| Compound | Symmetry | Case | Method | Remark | Result |
|---|---|---|---|---|---|
| ZrW₂ intermetallic | I4₁/amd | neutral W on the Zr site, -2.4% biaxial (001) strain, 24-atom supercell, W-rich conditions | DFT-PBEsol | doubtful: it includes the strain energy of another functional's geometry | formation energy 1.44 eV |
| B1 yttrium nitride | - | (001) face, 9.7-Å-thick slab | DFT (LDA) | - | electron affinity 3.34 eV |
| RuCo₅Al₆ intermetallic | P4/mmm | - | DFT-PBEsol | - | density of states within about 0.4 eV of the Fermi level 0.450 states/eV per atom |
| CdBiO2Cl | P21/m | - | PBE+D3(BJ) | - | formation energy -1.26 eV/atom |